DFT results

Task: estimate the r2SCAN result for Sn_Si (site 1 of 2) in Ge3Si2 [I-4m2] (substituted fraction x = 1/20).
Answer: unit-cell edge length a 3.954 angstrom, unit cell dimension c 27.96 angstrom, average distance from the impurity site to the 4 nearest atoms 2.585 angstrom and lattice volume change on a per-atom basis 1.204 %